crystal; symmetry; system; theory; remark; result; lab value
RuSn2; No. 140; under uniaxial strain of -2.4% in the [100] direction; PET-OMat-S (machine-learned potential); -; "E_strained − E_unstrained 5.312 meV per atom; uniaxial stress (tension positive) -3.568 GPa"; -
sulphur (S); No. 15; under biaxial strain of +0.75% in the (100) plane; HSE06+D3; -; calculated E_g 3.2 eV; unstrained S (Fddd): band gap 2.6 eV (300 K)
YTiPt2; No. 123; keeping the YHfPt2 lattice; DFT (r2SCAN); -; "average DOS within approximately ±0.2 eV of the Fermi level 0.694 states/eV per atom; average electron speed at the Fermi level 4.151 10⁵ m/s; VRH shear modulus G 27.76 GPa; VRH Young's modulus 76.50 GPa; C11 134.4 GPa; C12 79.45 GPa"; -
σ-Ta2Al; No. 136; +3.6% (110) biaxial strain, out-of-plane dimension fixed; EAM (force field); -; "E_strained − E_unstrained 48.36 meV per atom; average in-plane normal stress (+ tensile, − compressive) 11.30 GPa"; -
beta-zirconium monosilicide; -; under uniaxial strain of -1% in the [001] direction; HISS; -; "average DOS within approximately ±0.2 eV of the Fermi level 0.214 states/eV per atom; average electron speed at the Fermi level 5.838 10⁵ m/s; E_strained − E_unstrained 1.093 meV per atom; uniaxial stress (tension positive) -2.076 GPa"; -
Hg4SiGe3; R3m; -; hybrid DFT (HSE06); doubtful: it includes the strain energy of another functional's geometry; formation energy from the elements 0.3 eV/atom; -
HgS; Pm-3m; -; DFT (PBEsol); -; calculated E_g 0.0 eV; HgS (α (trigonal)): band gap 2.0 eV
MgHg2Hf3Ti3Ag3; No. 35; -; DFT (r2SCAN); -; average DOS within approximately ±0.4 eV of the Fermi level 0.566 states/eV per atom; -
In4Al2NAs5; Pm; -; MACE-MPA-0 (machine-learned potential); -; V/N 25 Å³ per atom; -
MnBi2O6; No. 162; -; WC; doubtful: it includes the strain energy of another functional's geometry; formation energy from the elements -1.0 eV/atom; -
Cs2SnClBr5; No. 107; -; OFR2; -; formation energy from the elements -1.5 eV/atom; -
ordered ZrNbTa2Si0.5Ge1.5; No. 107; -; r2SCAN-L; -; average DOS within approximately ±0.4 eV of the Fermi level 0.441 states/eV per atom; -
4H-silicon; No. 194; -; PET-OMat-S (machine-learned potential); -; "VRH shear modulus G 64.09 GPa; VRH Young's modulus 155.4 GPa; C11 180.3 GPa; C12 53.58 GPa; C13 36.81 GPa; C33 196.4 GPa"; Si (Fd-3m): shear modulus 66.2 GPa, Young's modulus 162 GPa
MgAgAlSe3; No. 8; under uniaxial strain of -1% in the [010] direction; evGW0@r2SCAN; -; calculated E_g 2.3 eV; -
Zn3PbHg2S6; No. 1; keeping the Zn3CdHg2S6 lattice; PBEsol0; -; calculated E_g 2.4 eV; -
Ca2BiNbO6; No. 12; -; DFT (r2SCAN); -; m_e* 0.50 mₑ; -